DFT results

Calculations on rhombohedral Cd5Se2Te3 in R3m, no. 160 (strained +3.38% in shear between [1-100] and [11-20]) with bond-order (force field) yield an energy relative to the unstrained structure of 1.961 meV per atom and a shear component of the stress tensor of 0.592 GPa. Calculations on a sheet of PdTe2 with r²SCAN yield an E_vac − E_VBM of 5.3 eV. Calculations on Ti2CdSi in Imma with PBE+rVV10L (remark: doubtful: it includes the strain energy of another functional's geometry) yield an energy relative to the ordered Pmmm structure of 1.542 meV per atom. Calculations on Hg7SeSTe5 in Cm (+1.5% biaxial strain in the (001) plane, other dimensions held) with Stillinger-Weber (force field) yield an energy relative to the unstrained structure of 4.529 meV per atom and a mean in-plane stress σ∥ (positive = tensile) of 1.503 GPa. Calculations on trigonal WTiCN in P-3m1, no. 164 (under biaxial strain of -1.5% in the (0001) plane) with GGA-PBE yield an electronic density of states at the Fermi level N(EF) of 0.678 states/eV per atom. With PET-OMAD-S (machine-learned potential), we obtain for NbTiAlC in P3m1 a transverse acoustic velocity vT in polycrystalline form of 4.448 km s⁻¹ and a Debye temperature ΘD from the average sound velocity of 607.9 K. With rev-vdW-DF2, we obtain for tetragonal MgSn3O4 in P4mm, no. 99 (1.5 GPa) a direction-averaged hole mass mh (harmonic mean) of 1.080 mₑ. With GGA-PBE, we obtain for orthorhombic SrCo8P5 in Pmmn, no. 59 a max. atomic spin moment ms of 0.000 μ_B. With DFT-LDA, we obtain for orthorhombic SiWO4 in Cmmm, no. 65 (constrained to the SiGeO4 lattice) a lowest Γ-point phonon frequency excluding acoustic modes (imaginary reported as negative) of -186.6 cm^-1. With PBE+D3(BJ), we obtain for trigonal InGaSSe in P-3m1, no. 164 (under biaxial strain of +3.6% in the (0001) plane) (remark: without LO-TO splitting) a maximum zone-center phonon frequency (no LO-TO splitting) of 279 cm^-1. With rVV10, we obtain for orthorhombic Mo3ReS8 in Pmm2, no. 25 a density of states within about 0.4 eV of the Fermi energy of 0.257 states/eV per atom. With optB88-vdW, we obtain for orthorhombic RbLiTa2O6 in Pmm2, no. 25 (uniaxially strained by -1% along [100]) a CBM effective mass of 0.49 mₑ. Calculations on Al5P3Sb2 in R3m with r²SCAN yield a calculated density of 3.280 g cm⁻³, a ⟨dNN⟩ of 2.443 Å, a cell parameter a of 4.064 Å, a length of lattice vector c of 50.05 Å and a ⟨d⟩ from the Al site to its 4 NNs of 2.497 Å. Calculations on a 2D form of Hf3S4Se2 (uniaxial strain of -0.5% in the sheet plane, transverse to the shortest primitive vector) with GGA-PBE yield a cell parameter a of 3.690 Å, a unit cell dimension b of 19.02 Å, a ⟨dNN⟩ of 2.571 Å, a vertical distance between the top and bottom atoms of 3.305 Å, a minimum distance from Hf to its nearest neighbors of 2.537 Å and a maximum distance from Hf to its first-shell neighbors of 2.693 Å. Calculations on tetragonal Ga3AlP4 in P-4m2, no. 115 with GGA-PBE yield a compression modulus of 78 GPa. Calculations on wurtzite CdS in P63mc (+2.4% biaxial strain in the (11-20) plane, other dimensions held) with GGA-PBEsol yield a lowest Γ-point phonon frequency excluding acoustic modes (imaginary reported as negative) of 47.08 cm^-1. With GLLB-SC, we obtain for LiCaAlF6 in P-31c (+0.75% biaxial strain in the (0001) plane) a calculated bandgap of 13.7 eV. In experiments on unstrained LiCaAlF6 (P-31c), the optical gap is 10.7 eV (optical absorption edge). With SCAN, we obtain for cubic LaIn3 in Pm-3m, no. 221 (remark: doubtful: it includes the strain energy of another functional's geometry) a formation energy per atom of -0.6 eV/atom. As measured, it has a formation enthalpy of -49.94 kcal/mol (AuCu3 type, 298 K, DTA). With r²SCAN, we obtain for NiCoIrAl3 in P4mm a density of states within about 0.2 eV of the Fermi energy of 0.296 states/eV per atom, a spin polarization near EF of 20.08 % and a max. atomic spin moment ms of 0.853 μ_B. With GGA-PBE, we obtain for trigonal Mn2TeSe in P3m1, no. 156 a max. atomic spin moment ms of 4.248 μ_B. With revPBE, we obtain for hexagonal SrCuSb in P6_3/mmc, no. 194 (uniaxial [0001] strain of +2%, laterally clamped) an energy relative to the unstrained structure of 2.155 meV per atom and an axial stress under uniaxial loading (tensile positive) of 1.171 GPa. Calculations on trigonal GaAlBN3 in P3m1, no. 156 with GW (G0W0 from PBEsol) yield a calculated Eg^dir of 4.575 eV. With DFT-LDA, we obtain for tetragonal ZnIn2Te4 (zinc indium telluride) in I-4, no. 82 a direction-averaged hole mass mh (harmonic mean) of 0.154 mₑ. With rev-vdW-DF2, we obtain for SnSi2CGe2 in P3m1 a cell parameter a of 3.213 Å, a length of lattice vector c of 12.35 Å, a calculated density of 4.996 g cm⁻³ and a ⟨dNN⟩ of 2.241 Å. Calculations on BaPbTi2O6 in Amm2 with PET-OMat-S+D3(BJ) (machine-learned potential) yield a V/N of 13 Å³/atom. With SevenNet-l3i5 (machine-learned potential), we obtain for tetragonal GeSb2Se4 in I-4m2, no. 119 a lowest Γ-point phonon frequency excluding acoustic modes (imaginary reported as negative) of -111.4 cm^-1. With GFN1-xTB (tight binding), we obtain for a 2D form of WMoS4 (uniaxial strain of -2% in the sheet plane, transverse to the shortest primitive vector) a CBM effective mass of 0.53 mₑ. With MACE-MPA-0 (machine-learned potential), we obtain for orthorhombic ScBi2AlO6 in Imm2, no. 44 (remark: without LO-TO splitting) a maximum zone-center phonon frequency (no LO-TO splitting) of 638 cm^-1. Calculations on monoclinic Li2NiAlO4 in C2/m, no. 12 (under biaxial strain of -0.75% in the (001) plane) with GGA-PBEsol yield a cell parameter a of 9.547 Å, a unit cell dimension b of 2.821 Å, a length of lattice vector c of 4.871 Å, a calculated density of 4.204 g cm⁻³, a ⟨dNN⟩ of 1.942 Å and a minimum distance from Ni to its nearest neighbors of 1.932 Å. With MACE-MPA-0 (machine-learned potential), we obtain for beta-Si3N4 in P63/m (started as P63/m) a ΔE relative to P31c of -6.05 meV per atom. Calculations on tetragonal HfZr2SnO8 in I-4, no. 82 with MACE-MPA-0+D3(BJ) (machine-learned potential) yield a formation energy per atom of -3.2 eV/atom. Calculations on HfZrGe2O8 in P2 (-0.5% biaxial strain in the (100) plane) with r²SCAN yield a cell parameter a of 5.440 Å, a unit cell dimension b of 5.420 Å, a length of lattice vector c of 5.594 Å, a calculated density of 6.191 g cm⁻³, a ⟨dNN⟩ of 1.905 Å and a minimum distance from Hf to its nearest neighbors of 2.030 Å.